Computed values

Task: estimate the LAK on r2SCAN geometries result for an O atom (bonded to 4 Zn; 3.62 Å from the defect) at interstitial H (charge -1; as a hydroxyl; nearest metals Zn at 2.4 Å, Zn at 2.4 Å, Zn at 2.7 Å, Zn at 2.7 Å and Zn at 3.0 Å) in amorphous ternary oxide containing indium and zinc in a mole ratio of 1 to 5 (remark: such values missed their lab check; a learned potential made the glass; it may ionize in a larger cell; metals trap two of the electrons, and in HSE06 such forms are almost never as stable as charge +1; includes a lasting rearrangement of the glass).
Answer: nuclear quadrupole coupling constant C_Q of ¹⁷O -1.47 MHz

Task: estimate the LAK on r2SCAN geometries result for an O atom (bonded to 3 Ga; 2.69 Å from the defect) at an O vacancy holding one H (charge +1; as H on metal; the missing O was bonded to 2 Ga and 1 Zn; nearest metals Ga at 1.8 Å, Ga at 2.2 Å, Zn at 2.4 Å, Ga at 2.9 Å and Ga at 3.1 Å) in amorphous ternary oxide containing gallium and zinc in a mole ratio of 5 to 1 (remark: such values missed their lab check; a learned potential made the glass).
Answer: nuclear quadrupole coupling constant C_Q of ¹⁷O 5.69 MHz

Q: What does r2SCAN with semicore states give for an O atom (bonded to 3 Ga at 1.83 to 1.92 Å) in amorphous ternary oxide containing indium and gallium in a mole ratio of 1 to 2 (sample 5, generated by quenching, no defect introduced) (remark: such values missed their lab check; a learned potential made the glass)?
A: The nuclear quadrupole coupling constant C_Q of ¹⁷O is 4.95 MHz.

Task: estimate the HSE06 on r2SCAN geometries result for an O atom (bonded to 2 In and 1 Zn; 3.25 Å from the defect) at an O vacancy holding one H (charge +1; as H on metal; the missing O was bonded to 1 In and 2 Zn; nearest metals Zn at 1.9 Å, In at 1.9 Å, Zn at 2.4 Å, In at 3.4 Å and In at 3.5 Å) in amorphous ternary oxide containing indium and zinc in a mole ratio of 2 to 1 (remark: such values missed their lab check; a learned potential made the glass).
Answer: nuclear quadrupole coupling constant C_Q of ¹⁷O 4.55 MHz

Task: estimate the HSE06 on r2SCAN geometries result for an O atom (neighbours In at 2.03 Å (which has 5 O), In at 2.07 Å (5 O), In at 2.13 Å (5 O); 3.86 Å from the defect) at an O vacancy with one H 2.3 Å away (charge -1; as H on metal; the missing O was bonded to 1 In and 2 Zn; the metals nearest to the vacant site are Zn at 1.5 Å, Zn at 1.6 Å, In at 1.8 Å, In at 3.0 Å and In at 3.7 Å) in amorphous In-Zn oxide (In:Zn = 5:1) (remark: such values missed their lab check; a learned potential made the glass; it may ionize in a larger cell; metals trap two of the electrons, and in HSE06 such forms are almost never as stable as charge +1).
Answer: nuclear quadrupole coupling constant C_Q of ¹⁷O 5.73 MHz and quadrupolar asymmetry parameter η_Q 0.13

Task: estimate the HSE06 on r2SCAN geometries result for an O atom (bonded to 2 Ga and 1 Zn; 3.19 Å from the defect) at interstitial H (charge +1; as a hydroxyl; nearest metals Ga at 2.4 Å, Zn at 2.5 Å, Ga at 2.5 Å, Ga at 2.6 Å and Zn at 3.3 Å) in amorphous ternary oxide containing gallium and zinc in a mole ratio of 2 to 1 (remark: such values missed their lab check; a learned potential made the glass).
Answer: nuclear quadrupole coupling constant C_Q of ¹⁷O 5.45 MHz

Task: estimate the HSE06 on r2SCAN geometries result for an O atom (bonded to 1 In and 3 Zn; 2.85 Å from the defect) at an O vacancy (charge 0; the missing O was bonded to 1 In, 1 Ga and 2 Zn; nearest metals Zn at 1.6 Å, Zn at 1.6 Å, In at 2.0 Å, Ga at 2.3 Å and Zn at 3.3 Å) in amorphous indium gallium zinc oxide with an atomic ratio of In:Ga:Zn = 2:1:3 (remark: such values missed their lab check; a learned potential made the glass).
Answer: nuclear quadrupole coupling constant C_Q of ¹⁷O 1.49 MHz

Q: What does LAK on r2SCAN geometries give for an O atom (bonded to 1 In and 2 Zn; 3.22 Å from the defect) at interstitial H (charge -1; as H on metal; nearest metals Ga at 1.7 Å, Zn at 1.7 Å, Ga at 2.4 Å, In at 2.9 Å and In at 2.9 Å) in amorphous In-Ga-Zn oxide (In:Ga:Zn = 3:2:1) (remark: such values missed their lab check; a learned potential made the glass; usually not the lowest form at this charge)?
A: The nuclear quadrupole coupling constant C_Q of ¹⁷O is 5.36 MHz.

Task: estimate the r2SCAN with semicore states result for an O atom (bonded to 2 In and 1 Ga at 1.86 to 2.26 Å) in amorphous ternary oxide containing indium and gallium in a mole ratio of 1 to 5 (sample 3, generated by quenching, no defect introduced) (remark: such values missed their lab check; a learned potential made the glass).
Answer: nuclear quadrupole coupling constant C_Q of ¹⁷O 3.96 MHz

Q: What does r²SCAN give for an O atom (bonded to 3 Ga; 3.17 Å from the defect) at interstitial H (charge -1; as a hydroxyl; nearest metals Ga at 2.4 Å, Zn at 2.4 Å, Ga at 2.5 Å, Ga at 2.5 Å and In at 2.8 Å) in amorphous In-Ga-Zn oxide (In:Ga:Zn = 1:4:1) (remark: such values missed their lab check; a learned potential made the glass; metals trap two of the electrons, and in HSE06 such forms are almost never as stable as charge +1)?
A: The nuclear quadrupole coupling constant C_Q of ¹⁷O is 5.39 MHz and the quadrupolar asymmetry parameter η_Q is 0.19.

Task: estimate the LAK on r2SCAN geometries result for an O atom (bonded to 2 In and 1 Ga; 3.54 Å from the defect) at an O vacancy (charge +2; the missing O was bonded to 1 In and 2 Ga; nearest metals Ga at 2.1 Å, In at 2.2 Å, Ga at 2.6 Å, Ga at 2.8 Å and In at 3.6 Å) in amorphous ternary oxide containing indium and gallium in a mole ratio of 2 to 1 (remark: such values missed their lab check; a learned potential made the glass; includes a lasting rearrangement of the glass; the sign means little, as η is near 1).
Answer: nuclear quadrupole coupling constant C_Q of ¹⁷O -4.75 MHz

Task: estimate the r²SCAN result for an O atom (bonded to 2 Ga and 1 Zn; 3.59 Å from the defect) at interstitial H (charge -1; as a hydroxyl; nearest metals Zn at 2.6 Å, Zn at 2.7 Å, In at 3.0 Å, Ga at 3.5 Å and In at 3.8 Å) in amorphous InGaZnO4 with a low mass density of 4.75 g cm⁻³ (remark: such values missed their lab check; a learned potential made the glass; the structure isn't a minimum in HSE06; metals trap two of the electrons, and in HSE06 such forms are almost never as stable as charge +1; includes a lasting rearrangement of the glass).
Answer: nuclear quadrupole coupling constant C_Q of ¹⁷O 5.69 MHz and quadrupolar asymmetry parameter η_Q 0.20

Task: estimate the HSE06 on r2SCAN geometries result for an O atom (bonded to 2 In and 2 Zn; 3.58 Å from the defect) at interstitial H (charge -1; as a hydroxyl; nearest metals Zn at 2.5 Å, Zn at 2.6 Å, Ga at 2.7 Å, In at 2.7 Å and In at 2.8 Å) in amorphous indium gallium zinc oxide with an atomic ratio of In:Ga:Zn = 5:1:6 (remark: such values missed their lab check; a learned potential made the glass; it may ionize in a larger cell; metals trap two of the electrons, and in HSE06 such forms are almost never as stable as charge +1; includes a lasting rearrangement of the glass).
Answer: nuclear quadrupole coupling constant C_Q of ¹⁷O 2.25 MHz

Q: What does LAK on r2SCAN geometries give for an O atom (bonded to 1 In, 2 Ga and 1 Zn; 2.99 Å from the defect) at an O vacancy holding two H (charge 0; as two H on metals; the missing O was bonded to 3 In and 1 Zn; nearest metals Zn at 2.3 Å, In at 2.3 Å, In at 2.4 Å, In at 2.5 Å and In at 3.0 Å) in amorphous indium gallium zinc oxide with an atomic ratio of In:Ga:Zn = 1:3:6 (remark: such values missed their lab check; a learned potential made the glass)?
A: The nuclear quadrupole coupling constant C_Q of ¹⁷O is -1.95 MHz.

Task: estimate the r2SCAN with semicore states result for an O atom (bonded to 2 In, 1 Ga and 1 Zn at 1.91 to 2.16 Å) in amorphous indium gallium zinc oxide with an atomic ratio of In:Ga:Zn = 10:1:1 (sample 5, generated by quenching, no defect introduced) (remark: such values missed their lab check; a learned potential made the glass).
Answer: nuclear quadrupole coupling constant C_Q of ¹⁷O 3.61 MHz

Q: What does LAK on r2SCAN geometries give for an O atom (bonded to 3 In at 2.08 to 2.13 Å) in amorphous ternary oxide containing indium and gallium in a mole ratio of 1 to 1 (sample 7, generated by quenching, no defect introduced) (remark: such values missed their lab check; a learned potential made the glass)?
A: The nuclear quadrupole coupling constant C_Q of ¹⁷O is 5.57 MHz.

Q: What does LAK on r2SCAN geometries give for an O atom (bonded to 1 In and 2 Ga at 1.91 to 2.15 Å) in amorphous In-Ga-Zn oxide (In:Ga:Zn = 1:2:1) (defect-free, quenched sample 8) (remark: such values missed their lab check; a learned potential made the glass)?
A: The nuclear quadrupole coupling constant C_Q of ¹⁷O is 6.36 MHz.

Task: estimate the HSE06 on r2SCAN geometries result for an O atom (bonded to 1 Ga and 2 Zn; 1.60 Å from the defect) at interstitial H (charge -1; as a hydroxyl; nearest metals Zn at 2.4 Å, Zn at 2.4 Å, Zn at 2.5 Å, Zn at 2.6 Å and Ga at 2.7 Å) in amorphous ternary oxide containing gallium and zinc in a mole ratio of 1 to 1 (remark: such values missed their lab check; a learned potential made the glass; metals trap two of the electrons; includes a lasting rearrangement of the glass).
Answer: nuclear quadrupole coupling constant C_Q of ¹⁷O 2.95 MHz

Task: estimate the HSE06 on r2SCAN geometries result for an O atom (bonded to 2 In and 1 Ga; 2.57 Å from the defect) at an O vacancy with one H 5.5 Å away (charge +1; as H on metal; the missing O was bonded to 1 In and 2 Ga; the metals nearest to the vacant site are Ga at 1.8 Å, Ga at 2.1 Å, In at 2.3 Å, Ga at 2.8 Å and Ga at 3.3 Å) in amorphous indium gallium zinc oxide with an atomic ratio of In:Ga:Zn = 2:3:1 (remark: such values missed their lab check; a learned potential made the glass).
Answer: nuclear quadrupole coupling constant C_Q of ¹⁷O 4.32 MHz

Q: What does r²SCAN give for an O atom (of a hydroxyl; neighbours In at 2.12 Å (which has 6 O), In at 2.18 Å (6 O); H at 1.007 Å; 1.01 Å from the defect) at interstitial H (charge -1; as a hydroxyl; nearest metals In at 2.5 Å, In at 2.7 Å, In at 2.8 Å, In at 2.8 Å and In at 3.1 Å) in amorphous ternary oxide containing indium and zinc in a mole ratio of 1 to 1 (remark: such values missed their lab check; a learned potential made the glass; it may ionize in a larger cell; metals trap two of the electrons, and in HSE06 such forms are almost never as stable as charge +1)?
A: The nuclear quadrupole coupling constant C_Q of ¹⁷O is 5.18 MHz and the quadrupolar asymmetry parameter η_Q is 0.44.

Task: estimate the HSE06 on r2SCAN geometries result for an O atom (bonded to 3 In and 1 Zn; 2.80 Å from the defect) at an O vacancy holding one H (charge -1; as H on metal; the missing O was bonded to 4 In; nearest metals In at 2.1 Å, In at 2.1 Å, In at 2.5 Å, In at 2.6 Å and In at 2.8 Å) in amorphous indium gallium zinc oxide with an atomic ratio of In:Ga:Zn = 3:1:1 (remark: such values missed their lab check; a learned potential made the glass; it may ionize in a larger cell; metals trap two of the electrons, and in HSE06 such forms are almost never as stable as charge +1).
Answer: nuclear quadrupole coupling constant C_Q of ¹⁷O -1.70 MHz

Task: estimate the r²SCAN result for an O atom (bonded to 2 Ga and 1 Zn; to 1 Ga and 2 Zn without the defect; 2.63 Å from the defect) at an O vacancy holding one H (charge -1; as H on metal; the missing O was bonded to 1 Ga and 2 Zn; nearest metals Zn at 1.4 Å, Ga at 1.6 Å, Zn at 2.3 Å, Zn at 3.2 Å and Zn at 3.3 Å) in amorphous ternary oxide containing gallium and zinc in a mole ratio of 1 to 2 (remark: such values missed their lab check; a learned potential made the glass; metals trap two of the electrons, and in HSE06 such forms are almost never as stable as charge +1).
Answer: nuclear quadrupole coupling constant C_Q of ¹⁷O 4.45 MHz and quadrupolar asymmetry parameter η_Q 0.53

Task: estimate the LAK on r2SCAN geometries result for an O atom (bonded to 4 Zn; 2.89 Å from the defect) at an O vacancy holding two H (charge 0; as two H on metals; the missing O was bonded to 2 Ga and 1 Zn; nearest metals Ga at 1.8 Å, Zn at 2.0 Å, Ga at 2.8 Å, Zn at 3.2 Å and Zn at 3.3 Å) in amorphous ternary oxide containing gallium and zinc in a mole ratio of 1 to 5 (remark: such values missed their lab check; a learned potential made the glass; includes a lasting rearrangement of the glass; the sign means little, as η is near 1).
Answer: nuclear quadrupole coupling constant C_Q of ¹⁷O 1.11 MHz